Q: What does r2SCAN meta-GGA give for a (210) slab of orthorhombic FeCoP [No. 62] (outermost layer P, subsurface Fe)?
A: The directionally averaged tensile surface stress is 2.4 N/m.

Q: What does r2SCAN meta-GGA give for a (010) slab of orthorhombic HgZn<sub>2</sub>S<sub>3</sub> [No. 43] (outermost layer HgZnS<sub>2</sub>, subsurface S)?
A: The directionally averaged tensile surface stress is 0.0 N/m.

Q: What does r2SCAN meta-GGA give for a (101) slab of tetragonal Y<sub>5</sub>Al<sub>2</sub>Sb [No. 140] (outermost layer half a layer of Y, subsurface Y and Al)?
A: The directionally averaged tensile surface stress is 0.7 N/m.

Task: estimate the r2SCAN meta-GGA result for a (001) slab of tetragonal CaBi<sub>2</sub>O<sub>6</sub> [No. 136] (outermost layer half a layer of CaO<sub>2</sub>, subsurface Bi).
Answer: directionally averaged tensile surface stress -0.5 N/m

Q: What does r2SCAN meta-GGA give for the (10-14) surface of 3R-CaSi2 [R-3m] (ending in Si over Ca)?
A: The directionally averaged tensile surface stress is 1.0 N/m.

Q: What does r2SCAN meta-GGA give for a (101) slab of orthorhombic SmPdSn [No. 62] (outermost layer Sm, subsurface SmPdSn)?
A: The directionally averaged tensile surface stress is 0.5 N/m.

Q: What does r2SCAN+rVV10 give for a (100) slab of cubic ordered Mg<sub>0.25</sub>Cd<sub>0.75</sub>S [No. 215] (outermost layer half a layer of Cd, subsurface 2 S)?
A: The directionally averaged tensile surface stress is -0.2 N/m.

Q: What does r2SCAN+rVV10 give for a (110) slab of monoclinic Cs<sub>2</sub>GeSe<sub>4</sub> [No. 12] (outermost layer Cs, subsurface Se)?
A: The directionally averaged tensile surface stress is 0.1 N/m.

Q: What does r2SCAN meta-GGA give for the (010) surface of CuScW2O8 [P-1] (ending in half a plane of Cu over O)?
A: The directionally averaged tensile surface stress is 0.3 N/m.

Q: What does r2SCAN meta-GGA give for a (100) slab of monoclinic CaNb<sub>2</sub>O<sub>3</sub>(PO<sub>4</sub>)<sub>2</sub> [No. 15] (outermost layer half a layer of CaO, subsurface O)?
A: The directionally averaged tensile surface stress is -0.1 N/m.

Task: estimate the r2SCAN+U+rVV10 result for a (110) slab of monoclinic Fe(BF<sub>4</sub>)<sub>2</sub> [No. 12] (outermost layer F, subsurface F and B).
Answer: directionally averaged tensile surface stress 0.2 N/m

Task: estimate the r2SCAN+rVV10 result for the (100) surface of Cs4Re6(CN)4S9 [P-1] (ending in 2 N over 2 Cs).
Answer: directionally averaged tensile surface stress 0.1 N/m

Task: estimate the r2SCAN+rVV10 result for a (11-20) slab of trigonal ordered CdTe<sub>0.2</sub>Se<sub>0.8</sub> [No. 156] (outermost layer Cd<sub>5</sub>TeSe<sub>4</sub>, subsurface Cd<sub>5</sub>TeSe<sub>4</sub>).
Answer: directionally averaged tensile surface stress 0.3 N/m

Q: What does r2SCAN meta-GGA give for a (001) slab of tetragonal DyCuSb<sub>2</sub> [No. 129] (outermost layer half a layer of Sb, subsurface Dy)?
A: The directionally averaged tensile surface stress is 0.3 N/m.

Q: What does r2SCAN meta-GGA give for a (130) slab of orthorhombic Zr<sub>4</sub>GeN<sub>2</sub> [No. 63] (outermost layer Ge, subsurface Zr)?
A: The directionally averaged tensile surface stress is 2.5 N/m.

Task: estimate the r2SCAN meta-GGA result for a (010) slab of orthorhombic CuNiS<sub>2</sub> [No. 36] (outermost layer S, subsurface Ni).
Answer: directionally averaged tensile surface stress 0.6 N/m

Q: What does r2SCAN+rVV10 give for the (100) surface of Sb2AsS2 [C2/m] (ending in Sb over S and AsS)?
A: The directionally averaged tensile surface stress is -0.1 N/m.

Task: estimate the r2SCAN meta-GGA result for a (100) slab of orthorhombic ThCr<sub>2</sub>B<sub>6</sub> [No. 71] (outermost layer ThCr<sub>2</sub>B<sub>6</sub>, subsurface ThCr<sub>2</sub>B<sub>6</sub>).
Answer: directionally averaged tensile surface stress 3.5 N/m

Task: estimate the r2SCAN meta-GGA result for a (001) slab of monoclinic ordered Sc<sub>2</sub>Te<sub>0.5</sub>Se<sub>0.5</sub> [No. 11] (outermost layer Te, subsurface Sc).
Answer: directionally averaged tensile surface stress 0.1 N/m

Task: estimate the r2SCAN meta-GGA result for the (110) surface of tetragonal Fe3B [I-4] (ending in Fe over Fe and FeB).
Answer: directionally averaged tensile surface stress 2.2 N/m

Task: estimate the r2SCAN meta-GGA result for a (100) slab of tetragonal SmOs<sub>4</sub>B<sub>4</sub> [No. 86] (outermost layer B, subsurface B and Os).
Answer: directionally averaged tensile surface stress 0.6 N/m

Q: What does r2SCAN meta-GGA give for the (11-2) surface of Y6P2Se3S [C2/m] (ending in Y6P2Se3S over Y6P2Se3S)?
A: The directionally averaged tensile surface stress is 1.4 N/m.

Q: What does r2SCAN meta-GGA give for the (0001) surface of Hf5Si3 [P63/mcm] (ending in half a plane of Hf over Hf3Si3)?
A: The directionally averaged tensile surface stress is 2.0 N/m.

Task: estimate the r2SCAN meta-GGA result for the (31-2) surface of Sr3La2N4 [C2/m] (ending in La over Sr3N4).
Answer: directionally averaged tensile surface stress 1.8 N/m